Relaxed structures from a DFT study of these cases:
- the reaction Hf(NO3)4 → HfN2O7* + NO2* + NO3* (in which further bonds part too) on bare cubic TaN(100), distorted
- the reaction Hf(NO3)4 → HfN4O12* (with its ring open) on bare cubic TaN(100), distorted

They can include metastable forms and reference structures, such as a clean host or a free molecule. Learned potentials proposed many of the starting structures, and made any amorphous part.

A slab (HfN52O12Ta48), relaxed in r2SCAN+rVV10 with the first 32 atoms held:
113
Lattice="12.4087 0 0 0 12.4087 0 0 0 27.5" pbc="T T F"
N 0 0 6
N 3.102 0 6
N 6.204 0 6
N 9.306 0 6
Ta 1.551 1.551 6
Ta 4.653 1.551 6
Ta 7.755 1.551 6
Ta 10.858 1.551 6
N 0 3.102 6
N 3.102 3.102 6
N 6.204 3.102 6
N 9.306 3.102 6
Ta 1.551 4.653 6
Ta 4.653 4.653 6
Ta 7.755 4.653 6
Ta 10.858 4.653 6
N 0 6.204 6
N 3.102 6.204 6
N 6.204 6.204 6
N 9.306 6.204 6
Ta 1.551 7.755 6
Ta 4.653 7.755 6
Ta 7.755 7.755 6
Ta 10.858 7.755 6
N 0 9.306 6
N 3.102 9.306 6
N 6.204 9.306 6
N 9.306 9.306 6
Ta 1.551 10.858 6
Ta 4.653 10.858 6
Ta 7.755 10.858 6
Ta 10.858 10.858 6
N 4.654 1.406 8.033
Ta 6.428 0.034 8.142
N 10.758 1.418 8.101
N 1.648 1.604 8.12
Ta 9.452 3.128 8.116
Ta 12.249 3.076 8.114
Ta 3.277 3.165 8.126
Ta 6.016 3.161 8.124
N 1.482 4.588 8.079
N 7.743 4.611 8.128
N 10.85 4.81 8.116
N 4.568 7.739 8.063
N 1.713 7.884 8.097
Ta 9.142 9.099 8.1
N 7.729 10.701 8.095
N 1.417 10.772 8.123
N 10.809 10.83 8.07
N 4.924 10.871 8.066
Ta 0.023 0.045 8.214
N 7.769 1.772 8.195
N 4.715 4.87 8.21
Ta 9.126 6.325 8.15
Ta 0.026 6.364 8.159
Ta 6.346 6.374 8.182
Ta 6.335 9.082 8.174
Ta 12.351 9.139 8.154
Ta 3.188 9.492 8.21
Ta 3.135 12.257 8.2
Ta 9.139 12.4 8.21
Ta 3.054 6.181 8.318
N 10.749 7.694 8.257
N 7.786 7.763 9.019
N 9.405 9.496 10.143
Ta 1.42 1.421 10.225
Ta 4.667 1.527 10.236
Ta 11.006 1.451 10.23
Ta 1.598 4.725 10.182
Ta 1.632 7.688 10.215
Ta 4.526 10.841 10.182
Ta 7.787 10.995 10.192
Ta 10.972 11.027 10.193
N 3.038 3.098 10.33
N 6.166 3.134 10.309
N 9.389 3.104 10.311
Ta 4.646 7.756 10.303
Ta 1.396 11.012 10.259
N 0.02 3.141 10.356
N 9.292 6.105 10.377
N 6.188 6.164 10.369
N 12.368 6.218 10.446
N 12.37 9.308 10.427
N 6.198 9.371 10.395
N 6.158 12.392 10.375
N 3.049 0.026 10.508
N 9.355 0.064 10.509
Ta 7.762 1.546 10.525
Ta 7.773 4.632 10.492
Ta 10.758 7.861 10.475
N 2.984 9.364 10.474
Ta 4.548 4.725 10.606
N 3.073 6.217 10.673
Ta 10.873 4.653 10.859
N 12.401 0.028 11.036
Ta 7.892 7.784 11.086
N 9.584 8.034 12.161
O 4.794 1.736 12.297
O 7.546 1.733 12.336
O 7.618 4.514 12.329
O 4.818 4.451 12.403
O 4.701 7.757 12.392
O 8.688 9.045 12.465
O 10.898 4.58 12.567
O 6.763 7.319 12.812
Hf 6.316 3.207 13.105
N 4.854 0.76 13.279
N 5.597 7.475 13.258
O 5.443 1.239 14.236
O 7.601 3.019 14.882
O 5.756 4.11 14.995
N 6.808 3.692 15.642
O 7.002 3.911 16.789

A slab (HfN52O12Ta48), relaxed in r2SCAN+rVV10 with the first 32 atoms held:
113
Lattice="12.4087 0 0 0 12.4087 0 0 0 27.5" pbc="T T F"
N 0 0 6
N 3.102 0 6
N 6.204 0 6
N 9.306 0 6
Ta 1.551 1.551 6
Ta 4.653 1.551 6
Ta 7.755 1.551 6
Ta 10.858 1.551 6
N 0 3.102 6
N 3.102 3.102 6
N 6.204 3.102 6
N 9.306 3.102 6
Ta 1.551 4.653 6
Ta 4.653 4.653 6
Ta 7.755 4.653 6
Ta 10.858 4.653 6
N 0 6.204 6
N 3.102 6.204 6
N 6.204 6.204 6
N 9.306 6.204 6
Ta 1.551 7.755 6
Ta 4.653 7.755 6
Ta 7.755 7.755 6
Ta 10.858 7.755 6
N 0 9.306 6
N 3.102 9.306 6
N 6.204 9.306 6
N 9.306 9.306 6
Ta 1.551 10.858 6
Ta 4.653 10.858 6
Ta 7.755 10.858 6
Ta 10.858 10.858 6
Ta 2.919 0.029 8.136
N 4.64 1.365 8.126
N 10.796 1.355 8.085
N 1.541 1.755 8.101
Ta 6.038 3.073 8.126
N 1.494 4.437 8.133
N 4.672 4.805 8.107
N 10.828 4.831 8.117
Ta 2.929 6.138 8.139
Ta 0.135 6.203 8.125
Ta 6.337 6.241 8.138
Ta 9.107 6.236 8.089
N 4.595 7.551 8.092
N 10.823 7.615 8.139
N 1.611 7.891 8.104
N 7.761 7.968 8.122
N 7.718 10.648 8.103
N 1.597 10.7 8.099
N 4.618 11.039 8.1
N 10.872 11.017 8.109
Ta 6.363 12.404 8.129
Ta 9.116 12.357 8.113
N 7.754 1.664 8.165
Ta 9.404 3.109 8.164
N 7.715 4.517 8.159
Ta 3.292 9.286 8.171
Ta 12.31 9.294 8.211
Ta 0.147 12.407 8.161
Ta 3.264 3.099 8.28
Ta 12.214 3.095 8.252
Ta 6.043 9.282 8.256
Ta 9.453 9.325 8.28
Ta 1.498 1.551 10.187
Ta 10.881 1.643 10.182
Ta 1.584 4.598 10.201
N 9.232 6.224 10.245
Ta 7.662 7.812 10.214
Ta 1.4 7.892 10.215
Ta 1.383 10.785 10.216
Ta 4.698 10.758 10.199
Ta 7.74 10.801 10.184
N 6.213 0.005 10.326
N 6.241 3.07 10.334
Ta 10.85 4.651 10.316
N 0.058 6.185 10.322
N 6.186 6.16 10.299
N 3.046 6.26 10.31
Ta 4.712 7.822 10.327
Ta 10.908 10.711 10.257
N 3.055 12.366 10.336
N 9.286 12.39 10.311
Ta 4.588 1.675 10.369
N 9.292 3.042 10.448
Ta 4.535 4.61 10.408
Ta 10.905 7.775 10.357
N 3.057 9.345 10.415
N 12.341 0.016 10.493
Ta 7.826 4.606 10.502
N 0.013 3.108 10.61
N 2.963 3.056 10.589
N 9.284 9.277 10.6
N 6.252 9.358 10.665
Ta 7.775 1.486 10.823
N 12.388 9.322 10.933
O 4.567 4.723 12.305
O 10.824 5.374 12.275
O 4.646 1.565 12.38
O 7.683 4.647 12.357
N 10.806 6.723 12.355
O 4.533 7.956 12.405
O 7.808 1.397 12.534
O 6.211 6.858 13.148
N 5.164 7.562 13.432
Hf 6.082 4.725 13.526
O 10.733 7.194 13.456
N 4.987 1.695 13.606
O 5.72 2.722 13.828
O 4.921 5.285 15.321
O 7.046 4.964 15.507
N 5.948 5.29 16.111
O 5.888 5.568 17.263

A slab (HfN52O12Ta48), relaxed in r2SCAN+rVV10 with the first 32 atoms held:
113
Lattice="12.4087 0 0 0 12.4087 0 0 0 27.5" pbc="T T F"
N 0 0 6
N 3.102 0 6
N 6.204 0 6
N 9.306 0 6
Ta 1.551 1.551 6
Ta 4.653 1.551 6
Ta 7.755 1.551 6
Ta 10.858 1.551 6
N 0 3.102 6
N 3.102 3.102 6
N 6.204 3.102 6
N 9.306 3.102 6
Ta 1.551 4.653 6
Ta 4.653 4.653 6
Ta 7.755 4.653 6
Ta 10.858 4.653 6
N 0 6.204 6
N 3.102 6.204 6
N 6.204 6.204 6
N 9.306 6.204 6
Ta 1.551 7.755 6
Ta 4.653 7.755 6
Ta 7.755 7.755 6
Ta 10.858 7.755 6
N 0 9.306 6
N 3.102 9.306 6
N 6.204 9.306 6
N 9.306 9.306 6
Ta 1.551 10.858 6
Ta 4.653 10.858 6
Ta 7.755 10.858 6
Ta 10.858 10.858 6
Ta 2.887 0.004 8.123
Ta 9.123 0.017 8.104
N 4.646 1.342 8.077
N 10.831 1.421 8.112
N 7.758 1.746 8.104
Ta 3.252 3.065 8.131
Ta 12.244 3.096 8.145
N 1.57 4.465 8.078
N 7.679 4.475 8.084
N 4.6 4.822 8.118
N 10.907 4.856 8.076
Ta 2.914 6.214 8.143
Ta 9.145 6.152 8.128
N 4.633 7.558 8.123
N 10.855 7.583 8.123
N 7.771 7.905 8.127
N 1.541 7.959 8.105
Ta 3.277 9.295 8.124
Ta 9.492 9.31 8.119
N 1.571 10.67 8.1
N 7.757 10.671 8.09
N 4.649 11.041 8.087
N 10.827 11.023 8.129
Ta 0.133 12.382 8.146
Ta 6.399 0.011 8.247
N 1.518 1.688 8.161
Ta 6.05 3.101 8.244
Ta 9.454 3.163 8.178
Ta 0.141 6.199 8.235
Ta 6.066 9.303 8.222
Ta 6.319 6.181 8.277
Ta 12.279 9.348 8.293
Ta 4.681 1.596 10.16
Ta 4.761 4.619 10.215
Ta 1.467 4.759 10.175
Ta 4.718 7.694 10.212
Ta 7.645 7.662 10.214
Ta 1.529 7.763 10.196
Ta 10.961 7.843 10.217
Ta 4.712 10.726 10.183
N 9.367 12.379 10.211
N 3.048 0.037 10.279
N 0.014 0.099 10.342
N 9.231 2.978 10.323
Ta 7.811 4.642 10.331
Ta 10.777 4.633 10.31
N 9.326 6.31 10.308
N 9.277 9.291 10.322
Ta 1.406 10.909 10.344
N 0.06 3.134 10.397
N 3.105 3.128 10.355
N 3.092 6.192 10.448
N 3.119 9.271 10.381
Ta 10.873 10.788 10.447
Ta 7.656 10.896 10.356
Ta 7.654 1.351 10.48
Ta 10.909 1.649 10.456
N 5.998 12.358 10.477
N 6.24 3.055 10.582
N 12.372 6.24 10.581
N 6.217 9.249 10.602
N 0.074 9.253 10.631
N 6.184 6.155 10.695
Ta 1.603 1.614 10.835
N 7.845 0.418 12.336
O 10.957 1.558 12.308
N 8.752 4.68 12.347
O 10.101 4.662 12.284
O 10.688 10.93 12.323
O 7.779 11.44 12.268
O 1.589 10.938 12.396
O 1.721 1.655 12.542
O 8.602 0.746 13.391
O 8.26 4.738 13.441
Hf 10.52 0.063 13.525
N 1.252 11.259 13.602
O 0.283 12.016 13.703
O 10.285 11.361 15.43
O 10.869 1.029 15.473
N 10.608 12.375 16.168
O 10.66 12.337 17.352

A slab (HfN52O12Ta48), relaxed in r2SCAN+rVV10 with the first 32 atoms held:
113
Lattice="12.4087 0 0 0 12.4087 0 0 0 27.5" pbc="T T F"
N 0 0 6
N 3.102 0 6
N 6.204 0 6
N 9.306 0 6
Ta 1.551 1.551 6
Ta 4.653 1.551 6
Ta 7.755 1.551 6
Ta 10.858 1.551 6
N 0 3.102 6
N 3.102 3.102 6
N 6.204 3.102 6
N 9.306 3.102 6
Ta 1.551 4.653 6
Ta 4.653 4.653 6
Ta 7.755 4.653 6
Ta 10.858 4.653 6
N 0 6.204 6
N 3.102 6.204 6
N 6.204 6.204 6
N 9.306 6.204 6
Ta 1.551 7.755 6
Ta 4.653 7.755 6
Ta 7.755 7.755 6
Ta 10.858 7.755 6
N 0 9.306 6
N 3.102 9.306 6
N 6.204 9.306 6
N 9.306 9.306 6
Ta 1.551 10.858 6
Ta 4.653 10.858 6
Ta 7.755 10.858 6
Ta 10.858 10.858 6
N 10.917 1.364 8.048
N 7.733 1.773 8.036
N 4.759 1.359 8.093
N 1.505 1.69 8.124
N 1.574 4.425 8.112
N 7.761 4.483 8.108
N 4.566 4.811 8.103
N 10.805 4.843 8.102
Ta 9.093 6.217 8.129
N 10.838 7.55 8.111
N 4.566 7.595 8.124
N 1.58 7.939 8.107
Ta 6.077 9.247 8.12
Ta 3.278 9.338 8.143
Ta 9.495 9.302 8.095
N 1.548 10.652 8.117
N 7.794 10.689 8.092
N 4.776 11.012 8.1
N 10.849 11.022 8.138
Ta 6.452 0.017 8.204
Ta 3.269 3.041 8.153
Ta 6.025 3.131 8.17
Ta 9.467 3.085 8.155
Ta 12.236 3.11 8.21
Ta 0.121 6.168 8.234
Ta 2.892 6.178 8.157
Ta 6.281 6.235 8.224
Ta 12.266 9.308 8.224
Ta 0.153 12.357 8.165
Ta 3.053 12.386 8.176
Ta 9.165 0.048 8.279
N 7.781 7.924 8.256
Ta 1.708 1.444 10.227
Ta 4.551 1.446 10.215
Ta 7.777 1.498 10.243
Ta 10.881 1.662 10.248
Ta 1.48 4.701 10.202
Ta 4.757 4.748 10.223
Ta 7.618 4.829 10.232
Ta 4.776 7.64 10.237
Ta 1.481 7.729 10.2
Ta 10.968 7.807 10.185
N 9.352 9.252 10.236
Ta 1.666 10.967 10.227
Ta 4.514 10.982 10.215
N 9.183 3.162 10.317
Ta 10.907 4.518 10.302
N 6.104 9.334 10.275
Ta 7.739 10.773 10.311
N 0.043 0.038 10.41
N 0.16 3.038 10.429
N 3.13 3.148 10.408
N 6.187 3.081 10.381
N 9.283 6.23 10.367
N 3.126 9.261 10.374
Ta 10.961 10.767 10.411
N 6.178 12.375 10.441
N 3.072 6.209 10.458
Ta 7.655 7.732 10.475
N 0.146 9.334 10.538
N 9.359 12.366 10.537
N 12.365 6.18 10.597
N 6.156 6.177 10.988
N 3.108 12.406 10.967
N 7.779 10.06 12.21
O 7.746 8.703 12.315
O 10.838 10.909 12.342
O 8.009 1.142 12.393
O 10.642 1.863 12.355
O 10.747 4.108 12.41
N 10.354 3.022 12.958
Hf 9.544 12.077 13.147
O 6.151 1.849 13.367
O 8.077 10.668 13.368
N 7.212 1.306 13.481
O 9.736 3.005 13.99
O 7.728 0.822 14.491
O 10.959 0.515 14.575
O 9.791 11.239 15.175
N 10.71 12.067 15.52
O 11.272 12.06 16.565

A slab (HfN52O12Ta48), relaxed in r2SCAN+rVV10 with the first 32 atoms held:
113
Lattice="12.4087 0 0 0 12.4087 0 0 0 27.5" pbc="T T F"
N 0 0 6
N 3.102 0 6
N 6.204 0 6
N 9.306 0 6
Ta 1.551 1.551 6
Ta 4.653 1.551 6
Ta 7.755 1.551 6
Ta 10.858 1.551 6
N 0 3.102 6
N 3.102 3.102 6
N 6.204 3.102 6
N 9.306 3.102 6
Ta 1.551 4.653 6
Ta 4.653 4.653 6
Ta 7.755 4.653 6
Ta 10.858 4.653 6
N 0 6.204 6
N 3.102 6.204 6
N 6.204 6.204 6
N 9.306 6.204 6
Ta 1.551 7.755 6
Ta 4.653 7.755 6
Ta 7.755 7.755 6
Ta 10.858 7.755 6
N 0 9.306 6
N 3.102 9.306 6
N 6.204 9.306 6
N 9.306 9.306 6
Ta 1.551 10.858 6
Ta 4.653 10.858 6
Ta 7.755 10.858 6
Ta 10.858 10.858 6
N 7.803 1.754 8.044
N 4.568 1.363 8.097
N 10.904 1.357 8.051
N 1.565 1.733 8.092
N 1.528 4.505 8.124
N 7.754 4.456 8.06
N 4.723 4.832 8.084
N 10.819 4.841 8.101
N 4.68 7.574 8.112
N 10.801 7.56 8.091
N 1.561 7.902 8.107
Ta 6.036 9.302 8.112
Ta 9.477 9.339 8.096
N 1.51 10.619 8.096
N 7.738 10.739 8.085
N 10.873 11.036 8.146
N 4.691 11.055 8.091
Ta 6.379 0.067 8.181
Ta 3.264 3.132 8.178
Ta 6.049 3.055 8.201
Ta 9.495 3.066 8.155
Ta 12.236 3.124 8.217
Ta 0.107 6.202 8.24
Ta 2.996 6.19 8.216
Ta 6.408 6.229 8.184
Ta 9.094 6.217 8.154
Ta 3.237 9.298 8.189
Ta 12.233 9.283 8.167
Ta 0.166 12.389 8.189
Ta 2.934 12.385 8.18
Ta 9.164 0.031 8.301
N 7.759 7.977 8.302
Ta 1.565 1.458 10.192
Ta 10.89 1.695 10.249
Ta 1.569 4.723 10.235
Ta 4.586 4.662 10.19
Ta 7.719 4.82 10.16
Ta 1.578 7.699 10.227
Ta 4.531 7.753 10.2
Ta 10.908 7.751 10.172
Ta 1.565 10.839 10.184
Ta 4.493 10.787 10.173
Ta 4.804 1.606 10.289
Ta 7.604 1.587 10.257
N 9.203 3.163 10.313
Ta 10.94 4.523 10.324
N 6.07 9.294 10.314
N 9.397 9.303 10.257
Ta 7.73 10.823 10.299
N 6.118 12.281 10.348
N 9.31 6.252 10.413
Ta 10.958 10.796 10.427
N 0.017 0.01 10.46
N 3.119 0.004 10.499
N 0.17 3.081 10.463
N 3.115 3.091 10.458
N 6.221 3.285 10.457
N 6.179 6.306 10.465
Ta 7.752 7.928 10.5
N 0.055 9.265 10.472
N 9.282 0.078 10.602
N 12.398 6.189 10.587
N 3.029 9.271 10.625
N 3.099 6.184 10.693
O 7.837 8.829 12.323
N 7.765 10.207 12.252
O 10.75 10.883 12.309
O 7.41 1.266 12.378
O 5.169 1.515 12.409
O 10.636 1.848 12.368
O 10.875 4.093 12.427
Hf 9.353 12.157 12.837
N 6.232 1.2 13.04
N 10.806 2.993 13.071
O 7.963 10.82 13.453
O 6.222 0.853 14.18
O 10.876 2.936 14.266
O 10.719 12.167 14.565
O 8.916 0.905 14.667
N 9.986 0.535 15.292
O 10.258 0.868 16.396
